First-principles data

* the gas-phase dissociation PH2F → PHF + H: r²SCAN-D4//ωB97X-D3(BJ) (remark: not checked against measurements) BDE at 0 K 3.17 eV
* vapor-phase elimination of atomic I from GaClI to give GaCl: r²SCAN-D4//ωB97X-D3(BJ) (remark: not checked against measurements) BDE at 0 K 1.12 eV
* vapor-phase elimination of atomic Cl from NbCl5(OH2) to give NbCl4(OH2): PBE0-D3(BJ)//ωB97X-D3(BJ) (remark: not checked against measurements) BDE at 0 K 2.87 eV
* vapor-phase elimination of atomic F from CF3I to give CF2I: CCSD(T)//ωB97X-D3(BJ) (remark: not checked against measurements) BDE at 0 K 5.12 eV
* vapor-phase elimination of atomic O from MnO3Cl to give MnO2Cl: CCSD(T)//ωB97X-D3(BJ) (remark: not checked against measurements; some of this molecule's thresholds have a large triples correction; a ground state's spin is unsure; spin-contaminated) BDE at 0 K 3.75 eV
* vapor-phase elimination of atomic Cl from TaHCl to give TaH: ωB97M-V//ωB97X-D3(BJ) (remark: not checked against measurements; includes a large, rough spin-orbit shift; a ground state's spin is unsure) BDE at 0 K 4.72 eV
* NH → N + H (gas phase): B2GP-PLYP-D3(BJ)//ωB97X-D3(BJ) (remark: not checked against measurements) BDE at 0 K 3.35 eV
* vapor-phase elimination of atomic H from CF3CH2CH3 to give CH3CHCF3, parent molecule: 1,1,1-trifluoropropane: r²SCAN-D4//ωB97X-D3(BJ) (remark: not checked against measurements) BDE at 0 K 4.03 eV
* gas-phase dissociation HiPr-amd → (CH3)2CHNC(CH3)NH + iPr, parent molecule: N,N'-diisopropylacetamidine: ωB97M-V//ωB97X-D3(BJ) (remark: not checked against measurements) BDE at 0 K 3.40 eV
* vapor-phase elimination of atomic Br from BrNO to give NO: B2GP-PLYP-D3(BJ)//ωB97X-D3(BJ) (remark: not checked against measurements) BDE at 0 K 1.06 eV
* gas-phase dissociation InMe2(GeH3) → InMe2 + GeH3: B2GP-PLYP-D3(BJ)//ωB97X-D3(BJ) (remark: not checked against measurements) BDE at 0 K 2.67 eV
* gas-phase dissociation NHiPr → NiPr + H, parent molecule: isopropylaminyl radical: CCSD(T)//ωB97X-D3(BJ) (remark: not checked against measurements) BDE at 0 K 3.63 eV
* gas-phase dissociation TaCl3(OMe) → TaCl3 + OCH3: ωB97M-V//ωB97X-D3(BJ) (remark: not checked against measurements; a ground state's spin is unsure; spin-contaminated) BDE at 0 K 4.39 eV
* the gas-phase dissociation TaCl5(CO) → TaCl4(CO) + Cl: B2GP-PLYP-D3(BJ)//ωB97X-D3(BJ) (remark: not checked against measurements) BDE at 0 K 3.59 eV
* the gas-phase dissociation SnCl4(py) → SnCl4 + pyridine, py: pyridine: PBE0-D3(BJ)//ωB97X-D3(BJ) (remark: not checked against measurements) BDE at 0 K 0.67 eV
* the gas-phase dissociation phenol → OPh + H: PBE0-D3(BJ)//ωB97X-D3(BJ) (remark: not checked against measurements) BDE at 0 K 3.55 eV
* the gas-phase dissociation P(OEt)2 → P(OEt) + OEt: B2GP-PLYP-D3(BJ)//ωB97X-D3(BJ) (remark: not checked against measurements; a structure keeps a stray imaginary mode) BDE at 0 K 3.54 eV
* gas-phase dissociation MoEtCl → MoCl + C2H5: ωB97M-V//ωB97X-D3(BJ) (remark: not checked against measurements) BDE at 0 K 2.47 eV
* the gas-phase dissociation BF2(OH2) → BF2 + H2O: B2GP-PLYP-D3(BJ)//ωB97X-D3(BJ) (remark: not checked against measurements) BDE at 0 K 0.18 eV
* gas-phase dissociation SiF4(PMe3) → SiF3(PMe3) + F: PBE0-D3(BJ)//ωB97X-D3(BJ) (remark: not checked against measurements) BDE at 0 K 6.29 eV
* gas-phase dissociation ZrCl(NMe2)2 → ZrCl(NMe2) + NMe2: B2GP-PLYP-D3(BJ)//ωB97X-D3(BJ) (remark: not checked against measurements; a ground state's spin is unsure) BDE at 0 K 4.14 eV
* the gas-phase dissociation SnMe3(NMe2) → SnMe3 + NMe2: r²SCAN-D4//ωB97X-D3(BJ) (remark: not checked against measurements) BDE at 0 K 2.42 eV
* gas-phase dissociation MoCl4(OEt) → MoCl3(OEt) + Cl: B2GP-PLYP-D3(BJ)//ωB97X-D3(BJ) (remark: not checked against measurements) BDE at 0 K 2.56 eV
* the gas-phase dissociation SH(NEt2) → SH + NEt2: ωB97M-V//ωB97X-D3(BJ) (remark: not checked against measurements) BDE at 0 K 2.51 eV